Computed values

Formula	Symmetry	Method	Result
I2O7Ti	Cmc21	r2SCAN+rVV10	rms displacement along one axis at 0 K (Ti) 0.040 Å; rms displacement along one axis at 0 K (I) 0.035 Å; rms displacement along one axis at 0 K (O) 0.063 Å
Cd2OS	I-42d	r2SCAN	rms displacement along one axis at 0 K (Cd) 0.045 Å; rms displacement along one axis at 0 K (O) 0.058 Å; rms displacement along one axis at 0 K (S) 0.054 Å